First-principles data

## SiHBr3(ads) → SiHBr2(ads) + Br(ads) on hexagonal MoSi2(10-11) (Si termination)
optB88-vdW//rev-vdW-DF2 results
remark: the same calculation in rev-vdW-DF2 missed its lab check; the saddle is mainly another motion than the bond's breaking; further bonds break past the saddle
reaction barrier measured from the adsorbed reactant: 0.38 eV
transition-state level on the energy profile, with the gas-phase reactant as zero: -0.25 eV

## the reaction MoO(acac)2* → MoO(acac)* + acac* on Mo(110), acac: acetylacetonate
RPBE//rev-vdW-DF2 results
remark: the barrier may be far too high, as the path may not begin at the reactant's lowest pose
reaction barrier measured from the adsorbed reactant: 0.20 eV

## reaction Al(Me-amd)Cl2* → Al(Me-amd)Cl* + Cl* on Al-terminated θ-CuAl2(001), Me-amd: N,N'-dimethylacetamidinate
RPBE//rev-vdW-DF2 results
reaction barrier measured from the adsorbed reactant: 0.39 eV
transition-state level on the energy profile, with the gas-phase reactant as zero: 0.26 eV

## the reaction C6H6* → CHCHCHCHCHCH* on Co(0001)
rev-vdW-DF2 results
remark: this method missed its lab check
reaction barrier measured from the adsorbed reactant: 0.94 eV
transition-state level on the energy profile, with the gas-phase reactant as zero: -0.69 eV

## *Ta(CH3)F4 → *TaF4 + *CH3 on the Al-terminated (110) facet of Al3Ta
rev-vdW-DF2 results
remark: this method missed its lab check
reaction barrier measured from the adsorbed reactant: 0.26 eV

## loss of one Cl atom from adsorbed SiH3Cl to the Ni/Si-terminated NiSi(111) surface, leaving SiH3* and Cl*
optB88-vdW//rev-vdW-DF2 results
remark: the same calculation in rev-vdW-DF2 missed its lab check; a lower path, on which other bonds change too, may exist
reaction barrier measured from the adsorbed reactant: 0.55 eV
transition-state level on the energy profile, with the gas-phase reactant as zero: 0.14 eV

## decomposition of surface-bound RuI3 to surface-bound RuI2 and iodine adatom on Ru(0001)
optB88-vdW//rev-vdW-DF2 results
remark: the same calculation in rev-vdW-DF2 missed its lab check
reaction barrier measured from the adsorbed reactant: 0.09 eV

## reaction Al(EtCp)Cl2* → AlCl2* + (EtCp)* on Al/Ir-terminated IrAl(110)
optB88-vdW//rev-vdW-DF2 results
remark: the same calculation in rev-vdW-DF2 missed its lab check
reaction barrier measured from the adsorbed reactant: 0.56 eV
transition-state level on the energy profile, with the gas-phase reactant as zero: -2.40 eV

## Ir(CH3C(O)CC(CH3)O)(CO)2(a) → Ir(CO)2(a) + CH3C(O)CC(CH3)O(a) on iridium (211)
optB88-vdW//rev-vdW-DF2 results
remark: the same calculation in rev-vdW-DF2 missed its lab check
reaction barrier measured from the adsorbed reactant: 0.33 eV

## loss of one H atom from adsorbed CH3NH to the Si/Ti-terminated Ti5Si3(0001) surface, leaving CH2NH* and H*
optB88-vdW//rev-vdW-DF2 results
remark: the same calculation in rev-vdW-DF2 missed its lab check; the program warned about an electronic state
reaction barrier measured from the adsorbed reactant: 0.86 eV

## the reaction CCHCHCCHO* → CHCCHCHC* + O* on Rh(211)
rev-vdW-DF2 results
remark: this method missed its lab check
reaction barrier measured from the adsorbed reactant: 0.82 eV

## the reaction cyclo[CH2CH2CH2CH2CH]* → cyclo[CH2CH2CH2CHCH]* + H* on Si-terminated MnP-type RhSi(011) (axes b < a < c)
r2SCAN+rVV10//rev-vdW-DF2 results
remark: the same calculation in rev-vdW-DF2 missed its lab check
reaction barrier measured from the adsorbed reactant: 1.26 eV

## AlH(CH3)2F* decomposition to AlH(CH3)F* + CH3* on an Al-terminated γ-TiAl(110) slab
r2SCAN+rVV10//rev-vdW-DF2 results
remark: the same calculation in rev-vdW-DF2 missed its lab check; the slab's lower magnetic state isn't used; further bonds break past the saddle
reaction barrier measured from the adsorbed reactant: 0.07 eV

## decomposition of surface-bound (CH3)3CNH2 to surface-bound CH3C(CH2)(CH3)NH2 and hydrogen adatom on Cu(111)
RPBE//rev-vdW-DF2 results
reaction barrier measured from the adsorbed reactant: 1.77 eV
transition-state level on the energy profile, with the gas-phase reactant as zero: 1.80 eV

## the reaction SiI* → I* + Si* on Ni-terminated δ-Ni2Si(100) (axes b < a < c)
rev-vdW-DF2 results
remark: this method missed its lab check; a bond is so stretched that an adsorbate may be little more than its pieces
reaction barrier measured from the adsorbed reactant: 0.17 eV

## SiI3N(C(CH3)(NCH3))(CH3)* → SiI2N(C(CH3)(NCH3))(CH3)* + I* on the Ru/Si-terminated (110) surface of CsCl-type RuSi
optB88-vdW//rev-vdW-DF2 results
remark: the same calculation in rev-vdW-DF2 missed its lab check; a lower, chelated state may have been missed
reaction barrier measured from the adsorbed reactant: 0.10 eV

## the reaction Ni(CH2CHCH2)(Cp)* → Ni(cyclo[CCHCHCHCH])(CH2CHCH2)* + H* on Al/Ni-terminated NiAl(110) precovered with 0.6 Ni(Cp) per nm², 1.64 nm² cell
RPBE//rev-vdW-DF2 results
remark: DFT didn't follow the whole path; the reactant is unbound in this method, so this means little
reaction barrier measured from the adsorbed reactant: 1.25 eV

## the reaction Al(CH3CH(CH2)CH3)(Cp)* → Al(CH3CH(CH2)CH3)* + (Cp)* on Al/Rh-terminated RhAl(110)
rev-vdW-DF2 results
remark: this method missed its lab check
reaction barrier measured from the adsorbed reactant: 0.26 eV

## PF2(ads) → PF(ads) + F(ads) on Si-terminated IrSi(011) (axes b < a < c)
rev-vdW-DF2 results
remark: this method missed its lab check
reaction barrier measured from the adsorbed reactant: 0.38 eV

## elementary step CH3CCH* + * → CH2CCH* + H* on TaSi2(10-12) with Si termination
RPBE//rev-vdW-DF2 results
reaction barrier measured from the adsorbed reactant: 0.94 eV
transition-state level on the energy profile, with the gas-phase reactant as zero: -0.73 eV

## the reaction Al(CH3CH(CH2)CH3)3Cl* → Al(CH3CH(CH2)CH3)3* + Cl* on Al-terminated Al3Ti(110)
RPBE//rev-vdW-DF2 results
remark: only an estimate, as no saddle converged
reaction barrier measured from the adsorbed reactant: 0.36 eV

## reaction Ti(CH3)* → Ti* + CH3* on Si-terminated C54-TiSi2(111)
rev-vdW-DF2 results
remark: this method missed its lab check
reaction barrier measured from the adsorbed reactant: 0.33 eV

## *Mo(HCl)(NH2)Cl → *Mo(NH2)Cl + *HCl on β-Mo2N(001) (Mo/N-terminated)
RPBE//rev-vdW-DF2 results
remark: only an estimate, as no saddle converged
reaction barrier measured from the adsorbed reactant: 0.13 eV

## the reaction Ta(N(CH3)2)4(NH)* → Ta(HN(CH3)2)(N(CH3)2)3N* on N-terminated ε-TaN(10-11)
rev-vdW-DF2 results
remark: this method missed its lab check
reaction barrier measured from the adsorbed reactant: 0.67 eV